First-principles data

Q: What does HSE06@PBE give for monoclinic aluminum gallium nitride (AlGaN₂) (Cm)?
A: The computed band gap is 4.15 eV.

Q: What does DFT (PBE) give for a (001) slab of monoclinic lithium chromium oxide (Li₂CrO₃) (C2/c) (9.3 Å thick film)?
A: The net moment is 0.33 μB per atom.

Q: What does DFT (PBE) give for a neutral Zn-on-Mg antisite in MgZn2O3 (Cmc21) (24-atom cell)?
A: The mean outward shift of the defect site's first shell of neighbours is 0.017 Å and the largest shift of a host atom is 0.028 Å.

Q: What does DFT (PBE) give for a (010) slab of monoclinic calcium tungsten nitride (Ca₂WN₂) (C2/m) (10.3 Å thick film)?
A: The mean distance to the nearest neighbour is 2.121 Å, the distance between the film's outermost nuclei is 7.753 Å and the shortest distance between two atoms is 1.878 Å.

Task: estimate the DFT (PBEsol) result for the (110) surface of ThSiO4 (I41/amd) (7.6 Å film).
Answer: ionization potential 7.01 eV

Q: What does DFT (PBE) give for a (110)-oriented zinc blende CdS surface (F-43m) (18.8 Å thick film)?
A: The surface energy is 0.36 J/m².

Task: estimate the DFT (PBEsol) result for ZrTi4N5 (Immm).
Answer: lattice constant a 3.023 Å, lattice constant b 4.294 Å, lattice constant c 15.16 Å, density 5.952 g/cm³, mean distance to the nearest neighbour 2.109 Å and shortest distance between two atoms 2.095 Å

Q: What does HSE06 hybrid DFT give for a neutral missing Cd atom in rhombohedral lead cadmium iodide (PbCdI₄) (R-3m) (24 atoms/cell) (remark: doubtful: the moment doesn't fit the electron count, so bands are partly filled on this k-mesh)?
A: The computed widest gap near the Fermi level is 2.721 eV, the computed gap between filled and empty levels is 0.000 eV, the net spin moment of the cell is 1.75 μB and the largest spin moment on one atom is 0.205 μB.